Formula; Case; Theory; Remark; Result
monoclinic (P21/c) HfO2 with Ba on 6.25% of the cation sites and compensating vacancies on 3.12% of the O sites; clamped to the polar phase's (001) plane at -2% biaxial strain, in its own lowest orientation, one quasi-random Hf30Ba2O62 cell; r2SCAN+rVV10; the monoclinic phase is strongly distorted; "effective coordination number of Ba 6.5; mean bond length of Ba 2.588 Å; effective coordination number of Hf 6.2; mean bond length of Hf 2.098 Å; effective coordination number of O 3.1; mean bond length of O 2.102 Å"
polar orthorhombic (Pca21) Hf0.5Zr0.5O2 with Ba on 6.25% of the cation sites and compensating vacancies on 3.12% of the O sites; coherent with the (111) plane of the polar phase at -2% biaxial strain, in its own most stable orientation, one SQS supercell (Hf15Zr15Ba2O62); r2SCAN+rVV10; -; "effective coordination number of Ba 6.8; mean bond length of Ba 2.591 Å; effective coordination number of Hf 6.6; mean bond length of Hf 2.112 Å; effective coordination number of Zr 6.4; mean bond length of Zr 2.125 Å"